Computed values

reaction SiH3N(CH3)2* → N(CH3)2* + SiH3* on Si-terminated tetragonal MoSi2(112) precovered with 12.1 O per nm², cell cross-section 1.24 nm^2 by r2SCAN+rVV10//rev-vdW-DF2 (remark: the same calculation in rev-vdW-DF2 missed its lab check on clean surfaces' barriers; the layer has a lower arrangement that the search missed; the surface itself rearranges; may include a further rebuilding of the surface; any barrier to entering the layer is left out) => apparent activation energy relative to the gas-phase reactant -0.11 eV
dissociation of adsorbed N$_2$H$_4$ into 2 adsorbed NH$_2$ on Ru(0001) at a Cp precoverage of 1.3 nm⁻², periodic surface cell of 1.59 square nanometres by optB88-vdW//rev-vdW-DF2 (remark: the same calculation in rev-vdW-DF2 missed its lab check on clean surfaces' barriers; any barrier to entering the layer is left out) => apparent activation energy relative to the gas-phase reactant -1.13 eV
Ir(CH$_{2}$CHCH$_{2}$)$_{3}$* → Ir(CH$_{2}$CHCH$_{2}$)$_{2}$(CH$_{2}$CCH$_{2}$)* + H* on Ir(111) by RPBE//rev-vdW-DF2 => apparent activation energy relative to the gas-phase reactant 0.55 eV
the reaction MoH2Cp2* → MoH2(Cp)* + (Cp)* on Mo(110) precovered with 1.1 (Cp) per nm², 1.75 nm² cell by optB88-vdW//rev-vdW-DF2 (remark: the same calculation in rev-vdW-DF2 missed its lab check on clean surfaces' barriers; the barrier may be far too high, as the path may not begin at the reactant's lowest pose) => apparent activation energy relative to the gas-phase reactant -3.71 eV